Simulation summary

PBEsol gives Pb2SSe (C2/m) (-1% biaxial strain in the (001) plane) a lowest Γ-point phonon frequency excluding acoustic modes (imaginary reported as negative) of 44.00 cm⁻¹. r2SCAN predicts that Ti₆PtAl₂ (P-62m) (remark: without LO-TO splitting) has a highest optical phonon frequency at Γ of 371 cm⁻¹. r2SCAN predicts that Os₂B₃ (P6₃/mmc) has a DOS within ~0.2 eV of EF of 0.174 states/eV per atom, a shear modulus (VRH average) of 219.2 GPa, a Young's modulus (Voigt–Reuss–Hill average) of 546.7 GPa, a second-order elastic constant C11 of 568.8 GPa, a second-order elastic constant C12 of 205.7 GPa and a second-order elastic constant C13 of 206.9 GPa. r2SCAN gives ZrO₂ (C2/m) (using the TiO₂ cell parameters) a ⟨dNN⟩ of 1.904 angstrom and a mean first-shell distance at the Zr site of 1.980 angstrom. r2SCAN gives Mg₂BeS₃ (Cc) a lowest Γ-point phonon frequency excluding acoustic modes (imaginary reported as negative) of 101.5 cm⁻¹. HSE06+D3(BJ) predicts that Hf2SnS6 (C2/m) has an enthalpy of formation of -1.43 eV per atom. HSE06 gives Ag₂HgSiSe₄ (I-42m) (+2.25% shear deformation between [110] and [001]) a computed electronic band gap of 0.89 eV. PET-OMAD-S+D3(BJ) (machine-learned potential) gives InAl₂BN₄ (P-42m) a direction-averaged lattice contribution to the thermal conductivity at 300 K of 53.46 W/(m K), a phonon thermal conductivity κph in the plane normal to c at 300 K of 55.98 W/(m K), a lattice thermal conductivity in the c direction at 300 K of 48.41 W/(m K) and a direction-averaged lattice contribution to the thermal conductivity at 300 K with every element isotopically pure of 53.98 W/(m K). PBE0 gives AlAsS4 (I-4) a computed electronic band gap of 3.56 eV. PET-OMAD-S (machine-learned potential) predicts that ordered Mg₀.₇₅Hg₀.₂₅S (P-43m) has a vL (polycrystal) of 4.681 km/s, an aggregate shear-wave velocity VS of 2.141 km/s and an elastic-constant Debye temperature TD of 252.1 K. PBEsol predicts that Sr₂Zn₂In₂GaPb₃ (C2) has an elastic-constant Debye temperature TD of 142.9 K. SOGGA gives KNaZn₂Sb₂ (P-3m1) a lowest Γ-point phonon frequency excluding acoustic modes (imaginary reported as negative) of 40.76 cm⁻¹.